Simulation summary

| formula | space group | method | result |
|---|---|---|---|
| monoclinic BaTeF₆ | Cm, monoclinic | r²SCAN | density 5.03 g/cm³; energy above competing phases 37 meV/atom; cohesive energy 4.18 eV/atom |
| trigonal Zn₃CuLuCaAs₄ | P3m1, trigonal | r²SCAN | density 6.48 g/cm³; energy above competing phases 25 meV/atom; cohesive energy 3.38 eV/atom |
| Be4B6O12S | P63mc | r²SCAN | density 2.61 g/cm³; energy above competing phases 129 meV/atom; cohesive energy 6.38 eV/atom |
| tetragonal Ti₅Ge₃O₁₆ | P4̄m2, tetragonal | r²SCAN+U | density 4.45 g/cm³ |